{"formula": "C3H8INO2", "sg": "P21/c", "xc": "r2SCAN+rVV10", "density of states effective mass for electrons [m_e]": 5.7, "electron effective density of states (Nc) at room temperature [cm⁻³]": 3.4e+20, "gap to the next-higher conduction band [eV]": 0.00, "hole effective mass mp* [m_e]": 8.9, "valence band DOS mass [m_e]": 11, "valence-band effective DOS at room temperature [cm⁻³]": 9.6e+20}
{"formula": "CsThSe2Cl", "sg": "P21/m", "xc": "DFT-HSE06", "computed E_gap [eV]": 3.13}